Computed values

Crystal	Case	Functional	Remark	Result
amorphous InGaZnO4 of low density (4.75 g/cm³)	O atom (neighbours In at 2.14 Å (which has 5 O), In at 2.16 Å (5 O), In at 2.18 Å (5 O), Zn at 2.29 Å (4 O)), defect-free, quenched sample 3, rearranged to a lower form, 1 eV broadening, energy scale calibrated to ZnO's measured peak	LAK with a full core hole on r2SCAN geometries	such values missed their lab check; a learned potential made the glass	onset of the O K-edge absorption (where the cross-section reaches 0.25 Mb) 531.53 eV; centroid of the O K-edge absorption (over 528 to 548 eV) 537.87 eV; peak energy of the O K-edge absorption (1st of 3 peaks) 534.1 eV; peak energy of the O K-edge absorption (2nd of 3 peaks) 538.6 eV; peak energy of the O K-edge absorption (3rd of 3 peaks) 541.7 eV
gas-phase abstraction pathway from BBr₃ + SiCl₃ to BBr₂ + SiBrCl₃	-	ωB97X-D3(BJ)	-	reaction entropy at 298 K and 1 bar 3.9 J/(mol K); zero-point contribution to the reaction enthalpy -1.6 kJ/mol
•N≡Ga3 center near the interface of HfO₂ on GaN(0001)	1.1 Å into the GaN from interface 2, the N face, (000-1), of GaN against HfO2, total charge 0, reaction: N• + H2 → N-H + H	HSE06 hybrid DFT	one path at one site in one model; the released atom ends up bonded, not free; may include a change elsewhere in the stack; not checked against measurements	energy of the transition state relative to the neutral dangling bond alone and H2 in the gas 0.79 eV; energy of the final state relative to the neutral dangling bond alone and H2 in the gas -0.59 eV; reaction energy from separated reactants to separated products -0.07 eV
amorphous SiO2 with 4.1 OH per nm²	band of the Si-O stretch of OH bonded to Si (mixed with the bend of OH bonded to Si; the higher in wavenumber of 2 such; one mode per cell) at the reacting site after the step O-H* + SiMe3Cl → O-SiMe3* + HCl, 1.5 nm² cell	rev-vdW-DF2	one small patch, and a learned potential made the glass; the product may have lower forms	mean length of the stretching bonds 1.607 Å
SiCl₃F* → SiCl₃* + F* on the Si-terminated C54-TiSi₂(111) surface	-	optB88-vdW//rev-vdW-DF2	not checked against measurements	reaction energy (each species adsorbed separately) -0.32 eV
one Ir atom on free-standing graphene with a divacancy whose 4 rim atoms are replaced by O	-	HSE06+rVV10 on r2SCAN+rVV10 geometries	not checked against measurements; a trap on the path costs more to leave	barrier to pass through the sheet from where it lands 1.24 eV
gallium nitride (GaN)	complex of Ca replacing Ga and the H interstitial, total spin moment of 1 μB in the +1 charge state and 0 μB in the 0 charge state	HISS	this method missed its lab check	transition level above valence band (+1/0) 0.40 eV; transition level below conduction band (+1/0) 3.66 eV
borophosphosilicate glass (BPSG) with 3 B and 2 P atoms per 14 Si atoms (Si₂₈B₆P₄O₇₅ cell)	reaction Si-O + H2O → Si-OH + H-O of one molecule with one Si-O bond, pre-reaction complex at a representative 1.61 Å Si–O bond, attacked Si coordinated by 4 O, leaving O by 2 Si at 144° to that bond	r2SCAN+rVV10	the glass is a bond-switching model; other bonds change too	distance from the attacked Si to the leaving O 1.61 Å; distance from the attacked Si to the molecule's O 4.73 Å; distance from the molecule's O to the transferred H 0.99 Å; distance from the leaving O to the transferred H 5.02 Å
freestanding ZrO₂ membrane with (011) faces and 8 cation layers, derived from the polar oIII polymorph (Pca2_1)	P along [001], double-sided H₂O adsorption (1 per face) with 1 H⁺ removed at P+ and re-adsorbed at P−, all per 38 Å² cell	one-shot HSE06 on r2SCAN+rVV10 orbitals and geometries	not checked against measurements; sensitive to the arrangement of H; the k-mesh can miss a band edge	electron affinity (from the bulk band edge, polarization's positive face) 2.39 eV; electron affinity (from the bulk band edge, polarization's negative face) 2.27 eV
a-WO₃ surface (4.1 OH nm⁻²) representing the native oxide of tungsten	reaction C2H5O* + H* → EtOH at a full inhibitor layer of ethanol (bound by EtOH + OH* → C2H5O* + H2O; 3.4 per nm²), slab cell with a surface area of 1.46 nm²	transition-state theory on ωB97M-V//r2SCAN+rVV10	r2SCAN+rVV10 missed its lab check on layers' densities and losses; may be too low, as electrons probably enter the slab's coarsely sampled conduction band; one patch of a glass that a learned potential made; the loss may only thin the layer	log10 of the net rate per site in s⁻¹, ignoring competing reactions (150 °C) -6.6; log10 of the net rate per site in s⁻¹, ignoring competing reactions (250 °C) -1.8; log10 of the net rate per site in s⁻¹, ignoring competing reactions (350 °C) 1.4; log10 of the net rate per site in s⁻¹, ignoring competing reactions (450 °C) 3.8
HfO₂(-111) (monoclinic, hydroxylated, terminal OH 2.3/nm², bridging OH 2.3/nm²)	band of the bend of OH bonded to two Hf (mixed with the Hf-O stretch of OH bonded to two Hf; the 4th highest in wavenumber of 5 such; one mode per cell) at the reacting site after the step O-HfCl3* + H2O → O-HfCl2(OH)* + HCl (earlier: HfCl4 binds at O-H and loses Cl as HCl), A_cell = 1.3 nm²	DFT (PBEsol)	such values missed their lab check in r2SCAN+rVV10; the product may have lower forms	harmonic wavenumber 599 cm-1
dissociation of adsorbed cyclo[CH(SiI)CHCHCHCH] into adsorbed Cp and SiI on the Si-terminated (112) surface of tetragonal MoSi₂	-	RPBE//rev-vdW-DF2	-	activation barrier from the adsorbed reactant 0.93 eV